Computed values

Formula, Method, Remark, Static relative permittivity
amorphous Si0.95B0.05O1.511N0.309, DFT-r2SCAN, a learned potential made the glass, 4.343
amorphous Al0.93Sr0.07O0.892N0.382, DFT-r2SCAN, a learned potential made the glass, 9.148
amorphous Si53Al47 oxynitride with 28% N, DFT-r2SCAN, a learned potential made the glass, 6.907
amorphous Ge15Sb17Te47S21 (at.%), DFT-r2SCAN, a learned potential made the glass, 21.918